α-PbO2-type TiO2 with 2 Lu for Ti and 1 O vacancy in 16 formula units, lowest arrangement found, stress-free by GGA-PBEsol (remark: the same calculation in r2SCAN+rVV10 missed its lab check; the rutile cell can't hold a distortion that may lower it; the α-PbO2-type cell is partly reconstructed; these methods wrongly put other TiO2 phases below rutile; the α-PbO2-type cell's phonons weren't tested) → total energy with respect to the rutile phase -20.2 meV per formula unit
Ge-substituted brookite TiO$_2$ (6 Ge replacing Ti per 8 formula units), one quasi-random cell, stress-free by HSE06 on r2SCAN+rVV10 geometries (remark: the same calculation in r2SCAN+rVV10 missed its lab check; these methods wrongly put other TiO2 phases below rutile; the brookite cell's phonons weren't tested) → total energy with respect to the rutile phase 96.0 meV per formula unit
brookite TiO2 with 1 Al for Ti and 1 Cl for O in 16 formula units, lowest arrangement found, stress-free by LDA (remark: the same calculation in r2SCAN+rVV10 missed its lab check; the rutile cell can't hold a distortion that may lower it; these methods wrongly put other TiO2 phases below rutile; the brookite cell's phonons weren't tested) → total energy with respect to the rutile phase -20.3 meV per formula unit
anatase TiO$_2$ supercell of 8 formula units with 2 In and 1 W substituting for Ti, lowest arrangement found, stress-free by LDA (remark: the same calculation in r2SCAN+rVV10 missed its lab check; these methods wrongly put other TiO2 phases below rutile) → total energy with respect to the rutile phase 18.2 meV per formula unit
anatase TiO$_2$ supercell of 8 formula units with 2 Al and 2 Ta substituting for Ti, lowest arrangement found, stress-free by HSE06 on r2SCAN+rVV10 geometries (remark: the same calculation in r2SCAN+rVV10 missed its lab check; these methods wrongly put other TiO2 phases below rutile) → total energy with respect to the rutile phase -75.9 meV per formula unit
brookite TiO2 with 4 La for Ti and 2 O vacancies in 8 formula units, lowest arrangement found, stress-free by LDA (remark: the same calculation in r2SCAN+rVV10 missed its lab check; the rutile cell is probably only metastable; the rutile cell is partly reconstructed; the brookite cell is probably only metastable; the brookite cell is partly reconstructed; these methods wrongly put other TiO2 phases below rutile; the brookite cell's phonons weren't tested) → total energy with respect to the rutile phase -42.7 meV per formula unit
TiO$_2$ (α-PbO$_2$ prototype, 8 f.u.) with 2 Sc-for-Ti and 1 Mo-for-Ti substitutions, lowest arrangement found, stress-free by r2SCAN+rVV10 (remark: this method missed its lab check; these methods wrongly put other TiO2 phases below rutile; the α-PbO2-type cell's phonons weren't tested) → total energy with respect to the rutile phase -55.9 meV per formula unit
α-PbO$_2$-structured TiO$_2$ with 2 Ga replacing Ti and 1 vacant O site for every 12 formula units, lowest arrangement found, stress-free by r2SCAN+rVV10 (remark: this method missed its lab check; these methods wrongly put other TiO2 phases below rutile; the α-PbO2-type cell's phonons weren't tested) → total energy with respect to the rutile phase -2.4 meV per formula unit